DFT results

SiO2 (amorphous, dried, strained and exposed Si, free OH: 1.4/nm²), N atom (bonded to C and N) of intact adsorbed 1,2,4-triazole, 0.69 nm⁻² coverage by PBEsol ΔSCF on r2SCAN+rVV10 geometries (remark: its lab check passed, but had no case like this; one small patch, and a learned potential made the glass; the surface is metastable, as it has a lower form; less sure, as electrons probably drifted into a level that the hole pulls down) => binding energy Eb of the nitrogen 1s level with respect to the vacuum level of the surface without adsorbates (calibrated to one measured line) 407.29 eV
first transition state in the aqueous oxidation of the Ge-Si bond of GeH3-SiH3 (a cluster model of SiGe) by H2O2, 3 further explicit waters, etchant at 1 mol/L, multistep oxidation; at this point: Si-O forms and 2 H transfers by B3LYP-D4/C-PCM => germanium–silicon separation along the bond to the leaving group 2.407 Å, abs(ν_imag) 398 cm^-1